Calculations on an O atom (bonded to 1 In, 1 Ga and 1 Zn; to 1 In, 1 Ga and 2 Zn without the defect; 2.60 Å from the defect) at an O vacancy holding two H (charge +2; as one H on metal and a hydroxyl; the missing O was bonded to 1 In, 1 Ga and 1 Zn; nearest metals Zn at 1.9 Å, Ga at 2.0 Å, In at 2.5 Å, Ga at 2.7 Å and Ga at 3.1 Å) in amorphous form of InGaZnO4 with LAK on r2SCAN geometries (remark: such values missed their lab check; a learned potential made the glass) yield a ¹⁷O quadrupolar coupling constant C_Q of 5.04 MHz.